Calculations on a (001) thin film of W2Re (slab thickness ca. 13 Å, Miller indices {110} referred to the underlying cubic lattice) with r2SCAN yield a theoretical E_g of 0.00 eV. With r2SCAN, we obtain for a two-dimensional (2D) nanosheet of monoclinic YNbSe4 [#10] (2 layers thick) a theoretical E_g of 0.00 eV. With PBE, we obtain for SrBaPbF6 [P3m1] a theoretical E_g of 4.88 eV. Calculations on cinnabar-type mercuric selenide with HSE06 yield a theoretical E_g of 1.22 eV. In the lab, HgSe (F-43m) shows a band gap of 0.0 eV (zero-gap material). Calculations on orthorhombic W2MoSi6 [#69] with PBEsol yield a theoretical E_g of 0.00 eV. Calculations on monoclinic ordered In0.2Ga0.8P0.6As0.4 [#8] with PBEsol yield a theoretical E_g of 0.78 eV. With PBE, we obtain for a rhombohedral ordered Mg2Si0.5Ge0.5(11-20) slab [#166] (thickness t = 4.5 Å) a theoretical E_g of 0.45 eV. With HSE06, we obtain for the (010) surface of alpha-SnS [Pnma] (4.0 Å film) a theoretical E_g of 1.86 eV. Experiment gives bulk SnS (herzenbergite, Pnma) a band gap of 1.1 eV (indirect). Calculations on the (110) surface of zinc-blende CdS [F-43m] (4.2 Å film) with PBE0@PBE yield a theoretical E_g of 3.77 eV. In the lab, bulk CdS (zincblende, F-43m) shows a band gap of 2.53 eV. With HSE06@PBE, we obtain for a two-dimensional (2D) nanosheet of monoclinic BiSbTe3 [#10] (2 layers thick) a theoretical E_g of 0.84 eV. With HSEsol, we obtain for an orthorhombic B3SbAs2(010) slab [#44] (thickness t = 20.9 Å) a theoretical E_g of 0.62 eV. Calculations on orthorhombic germanium monosulfide [#62] with PBE0@PBE yield a theoretical E_g of 2.34 eV. As measured, it has a band gap of 1.6 eV.